DFT results

Within r²SCAN, ordered BeSn$_{0.5}$Si$_{0.5}$As$_{2}$ (#82) is found to have a calculated band gap of 0.95 eV.
Within HSEsol, Ag$_{4}$Se$_{4}$Zr (#121) is found to have a calculated band gap of 1.83 eV.
Within r2SCAN+rVV10, the (102) surface of BiIn2Se4I (Pnma) (remark: perhaps lowered by a distortion) is found to have a surface energy of 0.29 J/m².
β-AsLiSe$_{2}$ was studied in vdW-DF3-opt2, where its net moment equals 0.00 μB per atom.